First-principles data

MACE-MPA-0 (machine-learned potential) gives scandium indium gallium oxide (ScInGa$_2$O$_6$) in R3, no. 146 a C$_{44}$ of 63.46 GPa, a Poisson's ratio (Hill) of 0.307, an isotropic aggregate V$_P$ of 6.577 km s⁻¹, a speed of sound (shear waves, polycrystal) of 3.467 km s⁻¹ and an elastic Debye temperature θ$_D$ of 515.8 K.
PBE gives Al$_2$PAs in P3m1, no. 156 an elastic Debye temperature θ$_D$ of 441.3 K.